Relaxed structures from a DFT study of a neutral Pb atom on Si's site in clean Si(001)-2×1, with its top layer of Sb

They can include metastable forms and reference structures, such as a clean host or a free molecule. Learned potentials proposed many of the starting structures, and made any amorphous part.

A slab (H32PbSb16Si207), relaxed in r2SCAN+rVV10 with the first 64 atoms held:
256
Lattice="15.3748 0 0 0 15.3748 0 0 0 32.5" pbc="T T F"
H 1.133 1.922 6
H 2.711 1.922 6
H 4.977 1.922 6
H 6.554 1.922 6
H 8.82 1.922 6
H 10.398 1.922 6
H 12.664 1.922 6
H 14.242 1.922 6
H 1.133 5.766 6
H 2.711 5.766 6
H 4.977 5.766 6
H 6.554 5.766 6
H 8.82 5.766 6
H 10.398 5.766 6
H 12.664 5.766 6
H 14.242 5.766 6
H 1.133 9.609 6
H 2.711 9.609 6
H 4.977 9.609 6
H 6.554 9.609 6
H 8.82 9.609 6
H 10.398 9.609 6
H 12.664 9.609 6
H 14.242 9.609 6
H 1.133 13.453 6
H 2.711 13.453 6
H 4.977 13.453 6
H 6.554 13.453 6
H 8.82 13.453 6
H 10.398 13.453 6
H 12.664 13.453 6
H 14.242 13.453 6
Si 0 1.922 6.968
Si 3.844 1.922 6.968
Si 7.687 1.922 6.968
Si 11.531 1.922 6.968
Si 0 5.766 6.968
Si 3.844 5.766 6.968
Si 7.687 5.766 6.968
Si 11.531 5.766 6.968
Si 0 9.609 6.968
Si 3.844 9.609 6.968
Si 7.687 9.609 6.968
Si 11.531 9.609 6.968
Si 0 13.453 6.968
Si 3.844 13.453 6.968
Si 7.687 13.453 6.968
Si 11.531 13.453 6.968
Si 0 0 8.327
Si 3.844 0 8.327
Si 7.687 0 8.327
Si 11.531 0 8.327
Si 0 3.844 8.327
Si 3.844 3.844 8.327
Si 7.687 3.844 8.327
Si 11.531 3.844 8.327
Si 0 7.687 8.327
Si 3.844 7.687 8.327
Si 7.687 7.687 8.327
Si 11.531 7.687 8.327
Si 0 11.531 8.327
Si 3.844 11.531 8.327
Si 7.687 11.531 8.327
Si 11.531 11.531 8.327
Si 1.922 0 9.682
Si 5.766 0 9.686
Si 9.609 0 9.682
Si 13.453 0 9.681
Si 1.922 3.843 9.682
Si 5.766 3.843 9.688
Si 9.609 3.843 9.682
Si 13.453 3.843 9.687
Si 1.922 7.687 9.682
Si 5.766 7.687 9.688
Si 9.609 7.687 9.682
Si 13.453 7.687 9.687
Si 1.922 11.532 9.682
Si 5.766 11.531 9.688
Si 9.609 11.532 9.682
Si 13.453 11.532 9.687
Si 1.923 1.921 11.039
Si 5.765 1.92 11.048
Si 9.608 1.921 11.039
Si 13.453 1.917 11.043
Si 1.922 5.765 11.039
Si 5.766 5.765 11.049
Si 9.609 5.765 11.039
Si 13.453 5.766 11.047
Si 1.922 9.61 11.039
Si 5.765 9.609 11.049
Si 9.609 9.61 11.039
Si 13.453 9.609 11.047
Si 1.923 13.454 11.039
Si 5.765 13.454 11.048
Si 9.608 13.454 11.039
Si 13.453 13.458 11.043
Si 0.003 1.916 12.397
Si 3.839 1.92 12.403
Si 7.692 1.92 12.403
Si 11.528 1.916 12.397
Si 0.005 5.765 12.402
Si 3.838 5.765 12.403
Si 7.693 5.765 12.403
Si 11.526 5.765 12.402
Si 0.005 9.61 12.402
Si 3.838 9.61 12.403
Si 7.693 9.61 12.403
Si 11.526 9.61 12.402
Si 0.003 13.459 12.397
Si 3.839 13.455 12.403
Si 7.692 13.455 12.403
Si 11.528 13.459 12.397
Si 0.01 0 13.766
Si 3.836 0 13.767
Si 7.695 0 13.767
Si 11.52 0 13.766
Si 0.002 3.836 13.752
Si 3.836 3.842 13.762
Si 7.695 3.842 13.762
Si 11.529 3.836 13.752
Si 0.008 7.687 13.761
Si 3.833 7.687 13.762
Si 7.697 7.687 13.762
Si 11.522 7.687 13.761
Si 0.002 11.539 13.752
Si 3.836 11.533 13.762
Si 7.695 11.533 13.762
Si 11.529 11.539 13.752
Si 1.924 0 15.148
Si 5.765 0 15.111
Si 9.606 0 15.148
Si 13.453 0 15.105
Si 1.913 3.83 15.125
Si 5.765 3.843 15.106
Si 9.619 3.83 15.126
Si 13.453 3.842 15.101
Si 1.92 7.687 15.14
Si 5.765 7.687 15.102
Si 9.61 7.687 15.14
Si 13.453 7.687 15.103
Si 1.913 11.545 15.125
Si 5.765 11.532 15.106
Si 9.618 11.545 15.125
Si 13.453 11.533 15.101
Si 1.925 1.923 16.514
Si 5.766 1.923 16.463
Si 9.606 1.923 16.515
Si 13.453 1.922 16.456
Si 1.907 5.747 16.486
Si 9.624 5.747 16.486
Si 5.766 5.768 16.456
Si 13.453 5.764 16.454
Si 1.907 9.628 16.486
Si 5.765 9.607 16.456
Si 9.624 9.628 16.486
Si 13.453 9.611 16.454
Si 1.925 13.452 16.514
Si 5.765 13.451 16.463
Si 9.605 13.452 16.515
Si 13.453 13.453 16.456
Si 11.559 1.923 17.842
Si 15.347 1.924 17.842
Si 3.849 5.741 17.814
Si 7.682 5.74 17.814
Si 11.56 5.765 17.841
Si 15.345 5.764 17.841
Si 3.849 9.634 17.814
Si 7.682 9.635 17.814
Si 11.56 9.61 17.841
Si 15.345 9.611 17.841
Si 11.558 13.452 17.842
Si 15.347 13.451 17.842
Si 3.876 1.923 17.855
Si 7.655 1.924 17.855
Si 3.876 13.451 17.855
Si 7.655 13.45 17.855
Si 3.732 7.688 19.096
Si 7.801 7.687 19.093
Si 3.89 0 19.218
Si 7.642 0 19.217
Si 11.568 0 19.199
Si 15.339 0 19.198
Si 3.886 3.847 19.218
Si 7.645 3.847 19.221
Si 11.572 3.845 19.202
Si 15.333 3.845 19.204
Si 11.59 7.688 19.205
Si 15.317 7.687 19.203
Si 3.886 11.528 19.218
Si 7.645 11.528 19.221
Si 11.573 11.53 19.202
Si 15.333 11.53 19.204
Si 1.921 0 20.484
Si 9.61 0 20.484
Si 1.919 3.843 20.483
Si 9.613 3.843 20.483
Si 1.882 7.687 20.491
Si 9.649 7.687 20.491
Si 1.919 11.532 20.483
Si 9.614 11.532 20.484
Si 13.455 0 20.628
Si 13.452 3.845 20.645
Si 13.455 7.688 20.638
Si 13.452 11.53 20.645
Si 5.767 0 20.674
Si 5.764 3.807 20.674
Pb 5.768 7.688 20.712
Si 5.764 11.568 20.674
Si 1.921 1.922 21.81
Si 9.611 1.922 21.81
Si 1.931 5.758 21.817
Si 9.602 5.758 21.817
Si 1.93 9.616 21.817
Si 9.602 9.616 21.817
Si 1.921 13.452 21.81
Si 9.612 13.452 21.81
Si 13.454 1.914 22.025
Si 13.454 5.772 22.033
Si 13.453 9.603 22.033
Si 13.454 13.461 22.025
Si 5.766 1.906 22.07
Si 5.767 13.469 22.07
Si 5.767 5.575 22.231
Si 5.766 9.8 22.231
Si 0.098 1.918 23.257
Si 3.72 1.927 23.288
Si 7.812 1.932 23.287
Si 11.434 1.913 23.257
Si 3.698 5.721 23.345
Si 7.835 5.719 23.345
Si 0.105 5.762 23.264
Si 11.428 5.766 23.264
Si 0.104 9.613 23.264
Si 11.427 9.607 23.264
Si 3.697 9.653 23.346
Si 7.835 9.657 23.345
Si 3.72 13.447 23.287
Si 7.812 13.444 23.287
Si 0.099 13.458 23.257
Si 11.434 13.461 23.257
Sb 0.423 0.001 24.946
Sb 11.176 3.833 24.949
Sb 0.433 7.688 24.948
Sb 11.176 11.54 24.948
Sb 3.373 0 24.96
Sb 8.144 0 24.956
Sb 11.093 0 24.951
Sb 0.371 3.833 24.953
Sb 3.312 3.808 25.016
Sb 8.234 3.808 25.019
Sb 3.386 7.687 24.987
Sb 8.133 7.688 24.983
Sb 11.086 7.687 24.954
Sb 0.37 11.541 24.953
Sb 3.312 11.567 25.016
Sb 8.234 11.567 25.019

A slab (H32PbSb16Si207), relaxed in r2SCAN+rVV10 with the first 64 atoms held:
256
Lattice="15.3748 0 0 0 15.3748 0 0 0 32.5" pbc="T T F"
H 1.133 1.922 6
H 2.711 1.922 6
H 4.977 1.922 6
H 6.554 1.922 6
H 8.82 1.922 6
H 10.398 1.922 6
H 12.664 1.922 6
H 14.242 1.922 6
H 1.133 5.766 6
H 2.711 5.766 6
H 4.977 5.766 6
H 6.554 5.766 6
H 8.82 5.766 6
H 10.398 5.766 6
H 12.664 5.766 6
H 14.242 5.766 6
H 1.133 9.609 6
H 2.711 9.609 6
H 4.977 9.609 6
H 6.554 9.609 6
H 8.82 9.609 6
H 10.398 9.609 6
H 12.664 9.609 6
H 14.242 9.609 6
H 1.133 13.453 6
H 2.711 13.453 6
H 4.977 13.453 6
H 6.554 13.453 6
H 8.82 13.453 6
H 10.398 13.453 6
H 12.664 13.453 6
H 14.242 13.453 6
Si 0 1.922 6.968
Si 3.844 1.922 6.968
Si 7.687 1.922 6.968
Si 11.531 1.922 6.968
Si 0 5.766 6.968
Si 3.844 5.766 6.968
Si 7.687 5.766 6.968
Si 11.531 5.766 6.968
Si 0 9.609 6.968
Si 3.844 9.609 6.968
Si 7.687 9.609 6.968
Si 11.531 9.609 6.968
Si 0 13.453 6.968
Si 3.844 13.453 6.968
Si 7.687 13.453 6.968
Si 11.531 13.453 6.968
Si 0 0 8.327
Si 3.844 0 8.327
Si 7.687 0 8.327
Si 11.531 0 8.327
Si 0 3.844 8.327
Si 3.844 3.844 8.327
Si 7.687 3.844 8.327
Si 11.531 3.844 8.327
Si 0 7.687 8.327
Si 3.844 7.687 8.327
Si 7.687 7.687 8.327
Si 11.531 7.687 8.327
Si 0 11.531 8.327
Si 3.844 11.531 8.327
Si 7.687 11.531 8.327
Si 11.531 11.531 8.327
Si 1.922 0 9.674
Si 5.766 0 9.688
Si 9.609 0 9.681
Si 13.452 0 9.688
Si 1.922 3.843 9.681
Si 5.766 3.843 9.688
Si 9.609 3.844 9.682
Si 13.453 3.843 9.688
Si 1.922 7.687 9.68
Si 5.766 7.687 9.688
Si 9.609 7.687 9.682
Si 13.453 7.687 9.688
Si 1.922 11.531 9.681
Si 5.766 11.531 9.688
Si 9.609 11.531 9.682
Si 13.453 11.531 9.688
Si 1.922 1.917 11.03
Si 5.766 1.921 11.05
Si 9.609 1.921 11.037
Si 13.452 1.921 11.05
Si 1.922 5.766 11.036
Si 5.765 5.765 11.05
Si 9.609 5.765 11.039
Si 13.453 5.765 11.05
Si 1.922 9.609 11.036
Si 5.765 9.61 11.05
Si 9.609 9.609 11.039
Si 13.453 9.61 11.05
Si 1.922 13.458 11.03
Si 5.766 13.453 11.05
Si 9.609 13.454 11.037
Si 13.452 13.453 11.05
Si 0.011 1.916 12.396
Si 3.833 1.916 12.396
Si 7.695 1.921 12.404
Si 11.523 1.921 12.404
Si 0.008 5.765 12.402
Si 3.836 5.765 12.402
Si 7.694 5.765 12.404
Si 11.525 5.765 12.404
Si 0.008 9.61 12.402
Si 3.836 9.61 12.401
Si 7.694 9.61 12.404
Si 11.525 9.61 12.404
Si 0.011 13.459 12.396
Si 3.833 13.459 12.396
Si 7.695 13.454 12.404
Si 11.523 13.454 12.404
Si 0.01 0 13.764
Si 3.834 0 13.764
Si 7.698 0 13.766
Si 11.52 0 13.766
Si 0.019 3.836 13.752
Si 3.825 3.836 13.752
Si 7.698 3.842 13.763
Si 11.52 3.842 13.763
Si 0.012 7.687 13.761
Si 3.832 7.688 13.761
Si 7.696 7.687 13.763
Si 11.523 7.687 13.763
Si 0.019 11.539 13.752
Si 3.825 11.539 13.752
Si 7.698 11.532 13.763
Si 11.52 11.533 13.763
Si 1.922 0 15.145
Si 5.766 0 15.104
Si 9.609 0 15.148
Si 13.453 0 15.105
Si 1.922 3.841 15.144
Si 5.754 3.829 15.084
Si 9.609 3.846 15.149
Si 13.465 3.829 15.084
Si 1.922 7.687 15.145
Si 5.763 7.687 15.1
Si 9.609 7.687 15.142
Si 13.456 7.687 15.1
Si 1.922 11.533 15.144
Si 5.754 11.546 15.084
Si 9.609 11.529 15.149
Si 13.464 11.546 15.084
Si 5.748 5.745 16.427
Si 13.471 5.745 16.427
Si 5.748 9.63 16.427
Si 13.471 9.629 16.427
Si 1.922 1.921 16.515
Si 5.765 1.921 16.455
Si 9.609 1.923 16.517
Si 13.453 1.921 16.456
Si 1.922 5.764 16.514
Si 9.609 5.772 16.517
Si 1.922 9.61 16.514
Si 9.609 9.603 16.517
Si 1.922 13.454 16.515
Si 5.765 13.454 16.455
Si 9.609 13.452 16.518
Si 13.453 13.454 16.456
Si 3.875 1.92 17.846
Si 7.656 1.923 17.848
Si 11.562 1.923 17.849
Si 15.343 1.92 17.846
Si 7.628 5.744 17.813
Si 11.59 5.744 17.814
Si 3.875 5.764 17.843
Si 15.343 5.764 17.844
Si 3.875 9.611 17.844
Si 7.628 9.631 17.814
Si 11.59 9.631 17.814
Si 15.343 9.611 17.844
Si 3.875 13.454 17.846
Si 7.656 13.452 17.848
Si 11.562 13.451 17.849
Si 15.343 13.455 17.846
Si 7.463 7.687 19.096
Si 11.755 7.688 19.097
Si 3.889 0 19.209
Si 7.645 0 19.211
Si 11.573 0 19.211
Si 15.329 0 19.209
Si 3.887 3.843 19.204
Si 7.641 3.845 19.211
Si 11.578 3.846 19.211
Si 15.332 3.843 19.205
Si 3.87 7.687 19.207
Si 15.348 7.687 19.207
Si 3.887 11.532 19.205
Si 7.641 11.529 19.211
Si 11.578 11.529 19.211
Si 15.332 11.532 19.205
Si 1.922 0 20.477
Si 9.609 0 20.487
Si 1.922 3.843 20.475
Si 9.61 3.795 20.481
Si 1.922 7.687 20.474
Pb 9.608 7.687 20.497
Si 1.922 11.532 20.475
Si 9.609 11.58 20.481
Si 5.768 0 20.658
Si 13.45 0 20.658
Si 5.763 3.84 20.654
Si 13.456 3.84 20.655
Si 5.723 7.687 20.666
Si 13.495 7.688 20.666
Si 5.763 11.535 20.655
Si 13.456 11.535 20.655
Si 1.922 1.922 21.803
Si 9.609 1.901 21.819
Si 1.922 5.765 21.799
Si 1.922 9.61 21.799
Si 1.922 13.453 21.803
Si 9.609 13.474 21.819
Si 9.61 5.581 21.948
Si 9.61 9.793 21.948
Si 5.769 1.922 22.054
Si 13.45 1.922 22.054
Si 5.769 5.755 22.056
Si 13.45 5.756 22.057
Si 5.769 9.62 22.056
Si 13.45 9.62 22.057
Si 5.769 13.453 22.054
Si 13.45 13.453 22.055
Si 0.114 1.921 23.267
Si 3.729 1.922 23.266
Si 7.8 1.928 23.285
Si 11.418 1.928 23.285
Si 7.774 5.718 23.34
Si 11.445 5.718 23.341
Si 0.116 5.763 23.264
Si 3.728 5.763 23.264
Si 0.116 9.612 23.265
Si 3.728 9.612 23.264
Si 7.774 9.657 23.34
Si 11.445 9.656 23.341
Si 7.8 13.447 23.285
Si 11.418 13.447 23.285
Si 0.114 13.453 23.267
Si 3.73 13.453 23.266
Sb 0.449 0 24.95
Sb 3.396 0 24.95
Sb 0.448 3.843 24.95
Sb 3.394 3.843 24.95
Sb 0.45 7.687 24.946
Sb 3.397 7.687 24.945
Sb 3.394 11.531 24.95
Sb 8.134 0 24.957
Sb 11.086 0 24.957
Sb 8.125 3.8 25.033
Sb 11.092 3.8 25.033
Sb 8.139 7.687 24.963
Sb 11.082 7.687 24.965
Sb 0.448 11.531 24.95
Sb 8.126 11.575 25.033
Sb 11.093 11.575 25.033

A slab (H32PbSb16Si207), relaxed in r2SCAN+rVV10 with the first 64 atoms held:
256
Lattice="15.3748 0 0 0 15.3748 0 0 0 32.5" pbc="T T F"
H 1.133 1.922 6
H 2.711 1.922 6
H 4.977 1.922 6
H 6.554 1.922 6
H 8.82 1.922 6
H 10.398 1.922 6
H 12.664 1.922 6
H 14.242 1.922 6
H 1.133 5.766 6
H 2.711 5.766 6
H 4.977 5.766 6
H 6.554 5.766 6
H 8.82 5.766 6
H 10.398 5.766 6
H 12.664 5.766 6
H 14.242 5.766 6
H 1.133 9.609 6
H 2.711 9.609 6
H 4.977 9.609 6
H 6.554 9.609 6
H 8.82 9.609 6
H 10.398 9.609 6
H 12.664 9.609 6
H 14.242 9.609 6
H 1.133 13.453 6
H 2.711 13.453 6
H 4.977 13.453 6
H 6.554 13.453 6
H 8.82 13.453 6
H 10.398 13.453 6
H 12.664 13.453 6
H 14.242 13.453 6
Si 0 1.922 6.968
Si 3.844 1.922 6.968
Si 7.687 1.922 6.968
Si 11.531 1.922 6.968
Si 0 5.766 6.968
Si 3.844 5.766 6.968
Si 7.687 5.766 6.968
Si 11.531 5.766 6.968
Si 0 9.609 6.968
Si 3.844 9.609 6.968
Si 7.687 9.609 6.968
Si 11.531 9.609 6.968
Si 0 13.453 6.968
Si 3.844 13.453 6.968
Si 7.687 13.453 6.968
Si 11.531 13.453 6.968
Si 0 0 8.327
Si 3.844 0 8.327
Si 7.687 0 8.327
Si 11.531 0 8.327
Si 0 3.844 8.327
Si 3.844 3.844 8.327
Si 7.687 3.844 8.327
Si 11.531 3.844 8.327
Si 0 7.687 8.327
Si 3.844 7.687 8.327
Si 7.687 7.687 8.327
Si 11.531 7.687 8.327
Si 0 11.531 8.327
Si 3.844 11.531 8.327
Si 7.687 11.531 8.327
Si 11.531 11.531 8.327
Si 5.766 -0.001 9.688
Si 9.608 -0.001 9.683
Si 1.921 3.843 9.681
Si 5.765 3.843 9.689
Si 9.609 3.843 9.683
Si 13.454 3.843 9.687
Si 1.921 7.688 9.681
Si 5.765 7.688 9.689
Si 9.609 7.688 9.683
Si 13.454 7.688 9.687
Si 1.919 11.536 9.678
Si 5.766 11.532 9.688
Si 9.609 11.532 9.683
Si 13.455 11.536 9.684
Si 1.919 15.37 9.678
Si 13.455 15.37 9.684
Si 1.914 1.914 11.029
Si 5.765 1.92 11.05
Si 9.609 1.92 11.039
Si 13.461 1.915 11.04
Si 1.92 5.766 11.038
Si 5.764 5.766 11.05
Si 9.611 5.766 11.039
Si 13.455 5.766 11.049
Si 1.914 9.617 11.029
Si 5.765 9.611 11.05
Si 9.609 9.611 11.039
Si 13.461 9.616 11.04
Si 1.922 13.453 11.042
Si 9.609 13.453 11.042
Si 5.766 13.453 11.053
Si 13.453 13.453 11.053
Si 0.007 1.919 12.405
Si 3.825 1.907 12.387
Si 7.694 1.922 12.407
Si 11.536 1.908 12.388
Si 0.007 5.766 12.407
Si 3.834 5.766 12.403
Si 7.693 5.766 12.402
Si 11.528 5.766 12.402
Si 0.007 9.612 12.405
Si 3.825 9.624 12.387
Si 7.694 9.609 12.407
Si 11.537 9.623 12.388
Si 0.007 13.453 12.407
Si 3.838 13.453 12.408
Si 7.693 13.453 12.409
Si 11.524 13.453 12.408
Si 3.815 3.823 13.738
Si 11.541 3.824 13.739
Si 3.814 7.709 13.738
Si 11.54 7.707 13.739
Si 0.01 -0.001 13.768
Si 3.833 0 13.768
Si 7.696 0.001 13.77
Si 11.522 0 13.768
Si 0.011 3.841 13.766
Si 7.697 3.847 13.766
Si 0.011 7.69 13.766
Si 7.697 7.684 13.766
Si 0.01 11.532 13.768
Si 3.833 11.531 13.768
Si 7.697 11.53 13.77
Si 11.523 11.531 13.768
Si 5.765 0.001 15.112
Si 13.454 -0.001 15.109
Si 1.922 3.842 15.149
Si 5.737 3.816 15.071
Si 9.638 3.819 15.112
Si 13.455 3.841 15.106
Si 1.921 7.689 15.149
Si 5.737 7.715 15.071
Si 9.637 7.712 15.112
Si 13.455 7.69 15.106
Si 5.765 11.53 15.111
Si 13.454 11.532 15.109
Si 1.922 -0.001 15.151
Si 9.609 0.001 15.151
Si 1.922 11.532 15.15
Si 9.609 11.53 15.151
Si 5.588 5.766 16.334
Si 9.78 5.765 16.398
Si 1.922 1.921 16.52
Si 5.762 1.923 16.468
Si 9.611 1.923 16.524
Si 13.454 1.921 16.461
Si 1.902 5.765 16.522
Si 13.478 5.765 16.459
Si 1.921 9.61 16.52
Si 5.762 9.609 16.468
Si 9.611 9.608 16.524
Si 13.455 9.61 16.461
Si 1.923 13.453 16.522
Si 5.766 13.453 16.465
Si 9.609 13.453 16.521
Si 13.453 13.453 16.463
Si 3.872 1.917 17.856
Si 7.656 1.877 17.86
Si 11.564 1.917 17.851
Si 15.345 1.921 17.852
Si 3.833 5.766 17.856
Pb 7.652 5.765 17.86
Si 11.608 5.766 17.851
Si 15.346 5.765 17.855
Si 3.872 9.613 17.856
Si 11.564 9.613 17.851
Si 15.345 9.611 17.852
Si 7.656 9.656 17.859
Si 3.875 13.453 17.856
Si 7.657 13.453 17.856
Si 11.561 13.453 17.852
Si 15.345 13.453 17.853
Si 11.573 -0.002 19.215
Si 15.333 0 19.213
Si 3.891 3.838 19.216
Si 11.572 3.839 19.21
Si 15.333 3.841 19.216
Si 3.891 7.693 19.217
Si 11.573 7.692 19.21
Si 15.334 7.69 19.214
Si 3.887 11.533 19.22
Si 11.572 11.533 19.214
Si 15.332 11.531 19.215
Si 7.644 11.555 19.225
Si 3.888 15.373 19.221
Si 7.644 15.351 19.223
Si 7.642 7.865 19.35
Si 7.642 3.667 19.351
Si 1.921 -0.001 20.489
Si 1.925 3.84 20.489
Si 9.637 3.813 20.531
Si 1.924 7.691 20.488
Si 9.636 7.718 20.53
Si 1.921 11.532 20.49
Si 9.613 11.533 20.496
Si 9.612 15.372 20.495
Si 13.453 0 20.657
Si 5.738 3.81 20.712
Si 13.449 3.841 20.657
Si 5.739 7.722 20.712
Si 13.452 7.69 20.657
Si 5.762 11.535 20.673
Si 13.451 11.531 20.658
Si 5.763 15.372 20.673
Si 1.925 1.918 21.819
Si 1.924 5.766 21.811
Si 9.605 5.766 21.817
Si 1.925 9.612 21.819
Si 1.919 13.453 21.818
Si 9.612 13.453 21.824
Si 9.637 1.899 21.853
Si 9.637 9.631 21.853
Si 13.451 5.766 22.048
Si 5.746 1.898 22.102
Si 13.452 1.92 22.055
Si 5.769 5.766 22.067
Si 5.746 9.634 22.102
Si 13.453 9.611 22.055
Si 5.76 13.453 22.072
Si 13.448 13.454 22.051
Si 0.109 1.922 23.273
Si 3.714 1.901 23.311
Si 7.804 1.916 23.292
Si 11.44 1.9 23.312
Si 0.109 5.765 23.27
Si 3.73 5.767 23.281
Si 7.802 5.766 23.288
Si 11.421 5.767 23.275
Si 0.109 9.612 23.273
Si 3.714 9.627 23.311
Si 7.805 9.617 23.293
Si 11.441 9.626 23.311
Si 0.102 13.453 23.272
Si 3.721 13.454 23.293
Si 7.802 13.453 23.289
Si 11.424 13.455 23.287
Sb 0.407 -0.001 24.961
Sb 0.441 3.844 24.957
Sb 3.392 3.846 24.968
Sb 8.147 3.842 24.97
Sb 11.099 3.847 24.966
Sb 0.43 7.687 24.955
Sb 3.379 7.684 24.971
Sb 8.137 7.69 24.97
Sb 11.088 7.683 24.969
Sb 0.417 11.534 24.962
Sb 3.366 11.543 24.989
Sb 8.153 11.536 24.98
Sb 11.109 11.548 24.991
Sb 3.355 15.362 24.991
Sb 8.139 15.371 24.979
Sb 11.093 15.357 24.996
